NaBi3Se5 in C2/m was studied in r2SCAN+rVV10, where its formation energy equals -0.61 eV atom⁻¹.

C49 TiGe2 was studied in DFT-LDA, where its formation energy equals -0.51 eV atom⁻¹.

H8Si9C4O15F6 in P1 was studied in DFT (r2SCAN), where its formation energy equals -2.26 eV atom⁻¹.

Within r2SCAN+rVV10, Mg3Si4H4Br6 in P-3m1 is found to have a formation energy of -0.88 eV atom⁻¹.

Within HSEsol, Hf11MoN16 in P2 is found to have a formation energy of -1.64 eV atom⁻¹.

Within r2SCAN+rVV10, ZnMoTeO6 in P21212 is found to have a formation energy of -1.71 eV atom⁻¹.

MgWO4 in C2/m was studied in DFT (r2SCAN), where its formation energy equals -2.62 eV atom⁻¹. In the lab, MgWO4 (P2/c) shows a formation enthalpy of -366.3 kcal/mol (298 K).

Pd5Be4P in R-3m was studied in DFT (r2SCAN), where its formation energy equals -0.42 eV atom⁻¹.

Zr2NbCo4Ge2Si2 in Immm was studied in DFT (r2SCAN), where its formation energy equals -0.63 eV atom⁻¹.

BeSiN2 in P212121 was studied in DFT (r2SCAN), where its formation energy equals -1.36 eV atom⁻¹.

LaTa2O5N in Pnma was studied in hybrid DFT (HSE06), where its formation energy equals -2.87 eV atom⁻¹.

Within r2SCAN+D4, LuTe3 in P-1 is found to have a formation energy of -0.87 eV atom⁻¹.